pristine Mo(110), surface Mo atom (bonded to H and 10 Mo, and to C and Ru of the adsorbate; 0.1 Å above the adsorbate-free surface's top heavy atom) beside intact adsorbed (benzene)(1,3-cyclohexadiene)ruthenium, coverage 0.89 per nm²; RPBE ΔSCF on r2SCAN+rVV10 geometries (remark: its lab check passed, but had no case like this; partly dissociated, with a bond stretched by over 18%); binding energy of the Mo 3d5/2 photoemission line (zero at the Fermi level, calibrated using one measured line) 227.77 eV; Mo 3d5/2 binding energy shift relative to the substrate peak -0.12 eV